DFT results

Formula	Space group	Case	Method	Result
trigonal HfSnS<sub>2</sub>Se<sub>2</sub>	P3m1	+1% biaxial strain parallel to (0001)	rev-vdW-DF2	mean atomic volume 24.5 Å3/atom
YSc2GaN4	Cm	at 16 GPa	GLLB-SC	harmonic average of the effective mass of holes over crystal directions 0.599 m0
orthorhombic TaVWN<sub>3</sub>	Amm2	-2.4% [001] uniaxial strain	LDA	electronic DOS in a window of about ±0.2 eV centered on the Fermi energy 0.398 states/eV per atom
tetragonal Ga<sub>2</sub>Al<sub>2</sub>B<sub>3</sub>As<sub>7</sub>	I-4m2	2.5 GPa	PBE+D3	effective mass of electrons 0.31 m0
trigonal GeSi<sub>3</sub>O<sub>8</sub>	P321	P321 ordered phase, 12% dissimilar pairs	r2SCAN	mass density 2.426 g cm⁻³; average nearest-neighbor distance 1.633 Å; lattice parameter a 5.079 Å; c-axis length 17.46 Å
NiSi2	Fm-3m	-	r2SCAN	electronic DOS in a window of about ±0.2 eV centered on the Fermi energy 0.272 states/eV per atom; average Fermi velocity 6.766 10⁵ m/s
1T-PtSe<sub>2</sub>	P-3m1	-	optB88-vdW	bulk modulus B<sub>0</sub> 49 GPa
rhombohedral ZnTiO<sub>3</sub>	R-3c	-	SevenNet-0 (machine-learned potential)	softest optical mode frequency at q = 0 (negative if unstable) -154.3 1/cm